Calculated properties

r2SCAN run on strontium carbonate (SrCO3) (P21/m) finished: frequency of the highest polar LO mode = 1557 cm⁻¹
r2SCAN and r2SCAN+rVV10 run on Ba2NBr (R-3m) finished: frequency of the highest polar LO mode = 411 cm⁻¹
r2SCAN and r2SCAN+rVV10 run on Zr2Se3S (Pmn21) finished: frequency of the highest polar LO mode = 311 cm⁻¹
r2SCAN run on LiCaP3O9 (P-1) finished: frequency of the highest polar LO mode = 1331 cm⁻¹
r2SCAN run on CaZrV2O8 (I-4m2) finished: frequency of the highest polar LO mode = 979 cm⁻¹
r2SCAN+rVV10 and HSE06 run on C18H18CoN4O6 (P-1) finished: frequency of the highest polar LO mode = 3577 cm⁻¹
r2SCAN run on La3InS6 (P21212) finished: frequency of the highest polar LO mode = 370 cm⁻¹
r2SCAN run on K2HgO2 (I4/mmm) finished: frequency of the highest polar LO mode = 696 cm⁻¹
r2SCAN+U and HSE06 run on FeOSe (P21/c) finished: frequency of the highest polar LO mode = 564 cm⁻¹
r2SCAN and r2SCAN+rVV10 run on 2H-WTe2 (P63/mmc) finished: frequency of the highest polar LO mode = 246 cm⁻¹
r2SCAN and r2SCAN+rVV10 run on barium hydride iodide (BaHI) (P4/nmm) finished: frequency of the highest polar LO mode = 914 cm⁻¹
r2SCAN and r2SCAN+rVV10 run on HfSnSe3 (Pnma) finished: frequency of the highest polar LO mode = 223 cm⁻¹
r2SCAN and r2SCAN+rVV10 run on CaBi2O4 (C2/m) finished: frequency of the highest polar LO mode = 575 cm⁻¹
r2SCAN run on Ti3O3N2 (Cm) finished: frequency of the highest polar LO mode = 864 cm⁻¹
r2SCAN+U and HSE06 run on Mn2FeWO6 (P1) finished: frequency of the highest polar LO mode = 793 cm⁻¹
r2SCAN and r2SCAN+rVV10 run on Ba2AuAs (Fm-3m) finished: frequency of the highest polar LO mode = 148 cm⁻¹
r2SCAN and HSE06 run on BaGeRuO6 (P312) finished: frequency of the highest polar LO mode = 718 cm⁻¹
r2SCAN run on natrotantite (Na2Ta4O11) finished: frequency of the highest polar LO mode = 897 cm⁻¹
r2SCAN+U run on orthorhombic perovskite yttrium cobaltite finished: frequency of the highest polar LO mode = 693 cm⁻¹
r2SCAN run on Li3Ba2NbN4 (C2/c) finished: frequency of the highest polar LO mode = 816 cm⁻¹
r2SCAN run on potassium orthogermanate (K4GeO4) (P-1) finished: frequency of the highest polar LO mode = 733 cm⁻¹
r2SCAN+U and HSE06 run on CaU(PO4)2 (Pnma) finished: frequency of the highest polar LO mode = 1170 cm⁻¹
r2SCAN run on LaCuOS (P4/nmm) finished: frequency of the highest polar LO mode = 561 cm⁻¹
r2SCAN run on Ca3(BO3)P (P63/mmc) finished: frequency of the highest polar LO mode = 1353 cm⁻¹